1. Ti<sub>4</sub>CrN<sub>4</sub> (I4/m): LDA (remark: doubtful: it includes the strain energy of another functional's geometry) formation energy -1.89 eV/atom
2. BeCdZnSe<sub>3</sub> (Imm2), uniaxial [010] strain of -2.4%: mBEEF theoretical VBM–CBM gap 2.02 eV
3. V<sub>2</sub>W<sub>5</sub> (C2/m): MACE-MPA-0 (machine-learned potential) G<sub>VRH</sub> 112.9 GPa, Young's modulus (Voigt–Reuss–Hill average) 303.3 GPa, Poisson's ratio from the Hill-averaged bulk and shear moduli 0.343, longitudinal sound speed in the polycrystalline material 5.481 km s⁻¹, polycrystalline transverse sound velocity 2.680 km s⁻¹, Θ<sub>D</sub> (elastic) 360.2 K
4. AgInSn (R3m): r2SCAN a-axis lattice constant 3.333 Å, unit-cell parameter c 21.77 Å, density 8.118 g cm⁻³, mean nearest-neighbor separation 2.968 Å
5. KNbS<sub>3</sub> (Pm-3m): r2SCAN density 3.312 g cm⁻³, mean nearest-neighbor separation 2.628 Å, a-axis lattice constant 4.855 Å, mean S-site bond distance (CN = 2) 2.427 Å
6. Sr4Ti3O10 (I4/mmm), at 6 GPa: PBEsol volume 12.1 Å³/atom
7. CaMnAsH (P4/nmm): r2SCAN DOS within ~0.2 eV of E<sub>F</sub> 0.389 states/eV per atom, spin polarization P close to the Fermi level -16.55 %, largest local magnetic moment (spin contribution) 2.314 μB
8. Cd<sub>2</sub>SnO<sub>4</sub> (Fddd): LDA electron effective mass m* 0.13 m_e [experiment: Cd2SnO4 (phase not stated): electron mass 0.11 m_e (film, 4.7e+19 carriers per cm³, degenerate n-type, varies with carrier density)]
9. NbSe<sub>2</sub>Cl<sub>2</sub>, freestanding sheet: HSE12 ionization potential (IP) 6.12 eV
10. NbO (P4/nmm), using the VO cell parameters: PBEsol DOS within ~0.2 eV of E<sub>F</sub> 0.377 states/eV per atom, Fermi velocity averaged over the Fermi surface 6.542 10⁵ m/s
11. Ca<sub>2</sub>PdCuP<sub>2</sub> (P-6m2): PBEsol DOS within ~0.2 eV of E<sub>F</sub> 0.236 states/eV per atom
12. TaCo<sub>2</sub> (Fd-3m): r2SCAN net spin moment 1.04 μB/atom
13. SiMnSe4 (C2/m), -1% biaxial strain in the (100) plane: HSE06 theoretical VBM–CBM gap 0.00 eV
14. VO<sub>2</sub>(R), applied [001]–[100] shear of +3%: PBEsol+U (remark: doubtful: the cells may be in different spin or electronic states, so their differences needn't come from the stated change) largest local magnetic moment (spin contribution) 0.924 μB, E<sub>strain</sub> -12.78 meV per atom
15. Co<sub>5</sub>Al<sub>3</sub> (P3m1): r2SCAN net spin moment 0.98 μB/atom
16. ordered Mg<sub>0.25</sub>Cd<sub>0.75</sub>Po (P-43m): r2SCAN formation energy -0.46 eV/atom
17. Sr<sub>2</sub>AuBiO<sub>6</sub> (C2/m): HSEsol theoretical VBM–CBM gap 2.83 eV
18. β-Sn (I4<sub>1</sub>/amd), +2.4% [001] uniaxial strain, lateral dimensions fixed: PBEsol DOS within ~0.2 eV of E<sub>F</sub> 0.480 states/eV per atom, Fermi velocity averaged over the Fermi surface 12.41 10⁵ m/s, uniaxial stress (tension positive) 1.969 GPa
19. NbSTe (Cm), pressure: 3 GPa: r2SCAN (remark: doubtful: the average over energy may be far from the value at the Fermi level itself, and can even change the other way) DOS within ~0.4 eV of E<sub>F</sub> 0.613 states/eV per atom
20. Zr<sub>3</sub>SnSe<sub>6</sub>Te<sub>2</sub> (P1), pressure: 3 GPa: r²SCAN+D3(BJ) DOS within ~0.4 eV of E<sub>F</sub> 0.196 states/eV per atom
21. AuGe<sub>4</sub> (Ccce), under biaxial strain of -1.2% in the (010) plane: mBEEF volume 18.7 Å³/atom
22. Pb7Se5Te2 (R3m): PET-OMAD-S (machine-learned potential) (remark: without LO-TO splitting) highest-frequency Γ mode without LO–TO splitting 164 cm^-1
23. MoMn<sub>2</sub>Al<sub>5</sub> (I4/mmm): SCAN+rVV10 theoretical VBM–CBM gap 0.00 eV
24. Ca<sub>3</sub>AsClBr<sub>2</sub> (P4/mmm): LDA bulk elastic modulus 44 GPa